DFT results

* monoclinic La2CoScO6 [P2_1/c]: r2SCAN crystal density 6.61 g/cc, E_hull (compound itself excluded from the hull) -3 meV/atom, cohesive energy 6.57 eV atom⁻¹
* trigonal LiMg2AsI2 [P-3m1]: r2SCAN+rVV10 crystal density 3.81 g/cc, E_hull (compound itself excluded from the hull) 33 meV/atom, cohesive energy 2.92 eV atom⁻¹
* hexagonal Hf5In2B8 [P-6m2]: r2SCAN crystal density 10.73 g/cc, E_hull (compound itself excluded from the hull) 30 meV/atom, cohesive energy 6.62 eV atom⁻¹, D(E_F) 0.30 per eV per atom
* rhombohedral Mg2Cu7Ag3 [R-3m]: r2SCAN crystal density 7.66 g/cc, E_hull (compound itself excluded from the hull) 103 meV/atom, cohesive energy 3.24 eV atom⁻¹, D(E_F) 0.30 per eV per atom
* Sc4GaTe3 [P2/c]: r2SCAN crystal density 5.32 g/cc, E_hull (compound itself excluded from the hull) 29 meV/atom, cohesive energy 4.39 eV atom⁻¹, D(E_F) 0.37 per eV per atom
* orthorhombic Mg3Ag5 [Pmma], spin polarisation off: r2SCAN crystal density 7.15 g/cc, cohesive energy 2.59 eV atom⁻¹, D(E_F) 0.278 per eV per atom
* tetragonal Cs2KYH4F2 [I4/mmm]: r2SCAN crystal density 3.33 g/cc, E_hull (compound itself excluded from the hull) 30 meV/atom, cohesive energy 3.21 eV atom⁻¹
* hexagonal Er2Os3Ir [P6_3/mmc]: r2SCAN crystal density 17.30 g/cc, E_hull (compound itself excluded from the hull) -14 meV/atom, D(E_F) 0.81 per eV per atom
* orthorhombic CaNiFeO(PO4)2 [Pnma]: r2SCAN+U crystal density 3.64 g/cc, E_hull (compound itself excluded from the hull) 45 meV/atom
* Mn2Fe(CN)6 [P-31m]: r2SCAN crystal density 2.68 g/cc, E_hull (compound itself excluded from the hull) 191 meV/atom, cohesive energy 5.70 eV atom⁻¹
* CdHfN2 [R-3m]: r2SCAN+rVV10 crystal density 10.55 g/cc, cohesive energy 5.44 eV atom⁻¹
* trigonal Si19C20 [P31m]: r2SCAN crystal density 3.23 g/cc, E_hull (compound itself excluded from the hull) 41 meV/atom, cohesive energy 6.43 eV atom⁻¹
* rhombohedral Ca4N2F [R-3m]: r2SCAN crystal density 2.60 g/cc, E_hull (compound itself excluded from the hull) 3 meV/atom, cohesive energy 4.36 eV atom⁻¹, D(E_F) 0.11 per eV per atom
* tetragonal BaTi3N4 [P4/nmm]: r2SCAN crystal density 5.37 g/cc, E_hull (compound itself excluded from the hull) 139 meV/atom, cohesive energy 6.00 eV atom⁻¹, D(E_F) 0.37 per eV per atom
* Lu2HgSe2S2 [R-3m]: r2SCAN+rVV10 crystal density 6.71 g/cc, E_hull (compound itself excluded from the hull) 157 meV/atom, cohesive energy 4.59 eV atom⁻¹
* GdFeO3-type monostrontium ruthenate, spin polarisation off: r2SCAN crystal density 6.30 g/cc, cohesive energy 5.26 eV atom⁻¹, D(E_F) 0.435 per eV per atom [experimental value: SrRuO3 (orthorhombic, Pnma): density 6.484 g/cm³]
* trigonal Y5Ni9Ga3 [P3m1]: r2SCAN crystal density 7.09 g/cc, E_hull (compound itself excluded from the hull) 101 meV/atom, cohesive energy 4.59 eV atom⁻¹, D(E_F) 0.52 per eV per atom
* tetragonal CsIr2Si2 [I4/mmm]: r2SCAN+rVV10 crystal density 8.05 g/cc, cohesive energy 5.59 eV atom⁻¹, D(E_F) 0.493 per eV per atom
* rhombohedral NaSr3SbO6 [R-3c]: BEEF-vdW crystal density 5.00 g/cc
* Sc5Hf2Ta3Os10 [Immm]: r2SCAN crystal density 15.40 g/cc, E_hull (compound itself excluded from the hull) -3 meV/atom, cohesive energy 7.52 eV atom⁻¹, D(E_F) 0.22 per eV per atom
* cubic VCoRuGa [F-43m]: r2SCAN crystal density 9.17 g/cc, E_hull (compound itself excluded from the hull) 57 meV/atom, cohesive energy 5.01 eV atom⁻¹, D(E_F) 0.50 per eV per atom
* orthorhombic VCoB3 [Cmcm]: r2SCAN crystal density 6.14 g/cc, E_hull (compound itself excluded from the hull) -4 meV/atom, cohesive energy 6.19 eV atom⁻¹, D(E_F) 0.34 per eV per atom
* monoclinic GdBi17Te17Se18S [Cm]: r2SCAN+rVV10 crystal density 7.02 g/cc, E_hull (compound itself excluded from the hull) 67 meV/atom, cohesive energy 2.98 eV atom⁻¹
* monoclinic GaZr4P2Te4 [P2/m]: r2SCAN crystal density 6.07 g/cc, E_hull (compound itself excluded from the hull) 29 meV/atom, cohesive energy 4.91 eV atom⁻¹, D(E_F) 0.41 per eV per atom